a free-standing (110) film of 4 cation layers cut from non-polar orthorhombic (Pbcn) Hf0.5Zr0.5O2 (indexed on a 5.0 × 5.7 × 5.2 Å cell, Hf and Zr in alternate planes, with 3 H2O taken up on each face per 39 Å² cell) was studied in LDA on r2SCAN+rVV10 geometries (remark: not checked against measurements), where its total energy of the corresponding bulk phase relative to the bulk m-phase (P21/c) equals 194.3 meV per cation.